Simulation summary

According to r2SCAN with HSE06 band edges, Pb on C's site in Si2CN4 in Aea2 (with the pure elements as reservoirs) (remark: not converged with the cell's size; not checked against measurements) has a formation energy (E_F = E_g/2) of 4.99 eV and an energetically most favorable charge state, Fermi level halfway between VBM and CBM of -1 e.
At the HSE06 level, W on Hf's site next to a vacancy of O in HfZrO4 in Pc (an ordered alloy, in its lowest form at each charge) (remark: the spin is unsure; its two charges lie on unlike sites or axes; not checked against measurements) shows a trap level E_t − E_v (3+/2+) of 3.22 eV, a pressure coefficient of ε(+3/+2) − E_V of -23 meV/GPa and a pressure coefficient of the energy separation from the (+3/+2) level up to the CBM of 34 meV/GPa.
At the RPBE level, a single Fe adatom on Cu(100) (unreacted with the surface) (remark: the same calculation in r2SCAN+rVV10 missed its lab check) shows a binding energy relative to the free atom (positive = bound) of 2.49 eV.
At the ωB97M-V/SMD//B3LYP-D4 level, the second transition state in the aqueous cleavage of the Si-O bond of Si(CH3)(OH)2-OSi(OH)3 (a cluster model of a low-k organosilicate) by HF with HCl (3 further explicit waters, etchant at 1 mol/L, its parts already together, associative path; at this point: H transfer) shows a Wiberg bond index (WBI) for the Si-O bond to the departing group of 0.45, an IAO atomic charge at the Si centre of 1.84 e and a leaving O atom charge (IAO) of -0.96 e.